SnMgPb3Te5 (R3m) was studied in PET-OMAD-S (machine-learned potential) (remark: without LO-TO splitting), where its highest Γ-point phonon frequency equals 202 cm-1. Mg2SeTe (R3m) (-2.4% biaxial strain in the (0001) plane) was studied in PBEsol (remark: without LO-TO splitting), where its highest Γ-point phonon frequency equals 307 cm-1.